r²SCAN run on monoclinic La3Pt2Si4 in C2/m, neutral vacancy on the lanthanum sublattice (V_La) (site 2 of 2), 27-atom supercell finished: DOS within ~0.4 eV of EF = 0.556 states/eV per atom